First-principles data

## In<sub>4</sub>NPAs<sub>2</sub> (R3m)
DFT (r2SCAN) results
electronic DOS in a window of about ±0.4 eV centered on the Fermi energy: 0.068 states/eV per atom

## YTi3O6 (R3)
optB88-vdW results
remark: doubtful: the run may have ended in a false, metastable or unconverged electronic or spin state
magnetic moment per atom: 0.23 μB/atom

## HfGeO<sub>4</sub> (hafnium germanate) (Cmmm), neutral O vacancy (V<sub>O</sub>) (next to 1 Ge and 2 Hf), 24-atom host supercell, chemical potentials taken from the elemental phases
DFT-PBEsol results
formation enthalpy: 5.20 eV

## ScIn<sub>3</sub>Al<sub>2</sub>N<sub>6</sub> (P3m1), S incorporated on the N sublattice (S<sub>N</sub>) (next to 3 Al and 1 In), 1 of 24 replaced
DFT-PBE results
length of lattice vector a: 3.447 Å
unit cell dimension c: 16.70 Å
average of the 4 shortest interatomic distances from the doping site: 2.417 Å
volume change per atom: 2.796 %

## In<sub>7</sub>As<sub>6</sub>Sb (R3m), Hg incorporated on the In sublattice (Hg<sub>In</sub>) (site 1 of 7), x_Hg = 14.3%
HSEsol results
calculated E<sub>LUMO</sub> − E<sub>HOMO</sub>: 0.000 eV

## AlGa<sub>3</sub>P<sub>4</sub> (P-43m), Cd incorporated on the Al sublattice (Cd<sub>Al</sub>), 1 of 4 replaced
WC results
remark: doubtful: it includes the strain energy of another functional's geometry
substitution energy E<sub>sub</sub>: 1.87 eV

## Sc3Ga2N5 (I4/mmm), (110) surface, 6.6 Å film
DFT (LDA) results
remark: doubtful: it includes the strain energy of another functional's geometry
surface formation energy: 1.28 J/m²

## Co (Fm-3m), (111) surface, 22.1 Å film
DFT-PBE results
work function Φ: 5.09 eV
lab value: Co (fcc, Fm-3m): work function = 5 eV